Task: estimate the PBEsol result for Co₂Al₂Ge in P3̄m1, no. 164 (remark: without LO-TO splitting).
Answer: highest phonon wavenumber at q = 0 (without LO–TO splitting) 383 cm⁻¹

Q: What does SevenNet-l3i5 (machine-learned potential) give for Ga6P2AsSb3 in P3m1?
A: The min. optical phonon freq. at Γ (imag. as negative) is 29.59 cm⁻¹.

Task: estimate the PET-OMat-S (machine-learned potential) result for Mo2IrNi in Pmm2.
Answer: average volume per atom 14 Å3/atom

Task: estimate the rVV10 result for AlGeTe₃ in P3̄1m, no. 162 (remark: doubtful).
Answer: hole conductivity effective mass (directional harmonic mean) 0.543 mₑ

Q: What does PET-MAD-S 1.6 (machine-learned potential) give for tetragonal platinum(II) sulfide (remark: without LO-TO splitting)?
A: The highest phonon wavenumber at q = 0 (without LO–TO splitting) is 478 cm⁻¹.

Q: What does B1WC give for barium aluminate in P6₃22, no. 182 ([0001] axis strained by +3%, remaining dimensions unchanged)?
A: The calculated E_gap is 5.4 eV.
In the lab, unstrained BaAl2O4 (P63) shows a band gap of 5.8 eV (approximate).

Q: What does LDA (VWN) give for Sn2SSeTe2 in P3m1?
A: The density of states within about 0.2 eV of the Fermi energy is 0.327 states/eV per atom.

Task: estimate the vdW-DF2 result for Sc₃RhNi₂ in P4/mmm, no. 123.
Answer: K_0 106 GPa